Task: estimate the SevenNet-0 (machine-learned potential) result for a Mg-for-Sc substitution in ScRh₃C (Pm3̄m) (1 of 8 replaced).
Answer: substitutional energy 1.04 eV

Task: estimate the PBEsol result for Ti₄RuPd (P4/mmm).
Answer: bulk elastic modulus 167 GPa